Simulation summary

crystal & system & functional & remark & NQCC C_Q for Ga-71 [MHz] & quadrupolar asymmetry \\
\hline
amorphous InGaZnO4 of low density (5.53 g/cm³) & Ga atom (bonded to 4 O; 3.23 Å from the defect) at interstitial H (charge -1; as a hydroxyl; nearest metals In at 2.5 Å, Ga at 2.5 Å, Ga at 2.6 Å, Zn at 2.6 Å and In at 3.1 Å) & r²SCAN & such values missed their lab check; a learned potential made the glass; metals trap two of the electrons, and in HSE06 such forms are almost never as stable as charge +1; includes a lasting rearrangement of the glass & 10.1 & 0.37 \\